La<sub>4</sub>Rh<sub>3</sub>/CdTe (001) by r²SCAN → interface energy -1.05 J/m²
Nb<sub>3</sub>Sn/AlGaSb<sub>2</sub> (001) by r²SCAN → interface energy 0.54 J/m²